adsorbate-free TiN(100) paired with non-crystalline SiO2 bearing 4.1 OH per square nanometre, initial uptake of TiBr4 with no inhibitor, 10 Pa precursor partial pressure by transition-state theory on r2SCAN+rVV10 (no better than guessing on published processes) (remark: this method missed its lab check on sticking probabilities; first steps on ideal surfaces, not a film's selectivity; one patch of a glass that a learned potential made; the reference surface relaxed to a lower form; the slab has a lower form; this approach missed its lab check on selectivity; uptake on SiO2 is rough; uptake on TiN(100) may be too high) -> base-10 logarithm of the TiN(100)-to-SiO2 uptake rate ratio at 250 °C 2.7, base-10 logarithm of the TiN(100)-to-SiO2 uptake rate ratio at 400 °C 3.2, base-10 logarithm of the TiN(100)-to-SiO2 uptake rate ratio at 550 °C 3.4